Computed values

Q: What does r2SCAN on r2SCAN+rVV10 geometries give for a surface Ni atom (bonded to H and 4 Si, and to Si of the adsorbate; 0.2 Å above the adsorbate-free surface's top heavy atom; one of 2 alike) beside intact adsorbed Si2H6 on clean NiSi(010) (Pnma setting, b the shortest axis) (adsorbed at a surface density of 0.89 × 10¹⁴ per cm²) (remark: the thin slab distorts; the surface is metastable, as it has a lower form; at best metastable, as a reacted form is lower)?
A: The ground-state partial charge on Ni from Bader analysis is -0.47 e and the Bader charge on Ni in the core-hole state, including the charge of the hole is -0.07 e.

Q: What does r2SCAN on r2SCAN+rVV10 geometries give for a surface Ni atom (bonded to 6 Al and 4 Ni, and to Cl of the adsorbate; 0.2 Å below the adsorbate-free surface's top heavy atom; one of 2 alike) beside reacted SnCl4 (split into Cl3Sn (on Al and Ni) and Cl (on Al and Ni)) on clean NiAl(110) (adsorbed at a surface density of 1.08 × 10¹⁴ per cm²) (remark: other products may be lower)?
A: The ground-state partial charge on Ni from Bader analysis is -1.34 e, the Bader charge on Ni in the core-hole state, including the charge of the hole is -0.59 e and the max–min spread in initial-state Ni 2p3/2 chemical shifts among like atoms is 0.06 eV.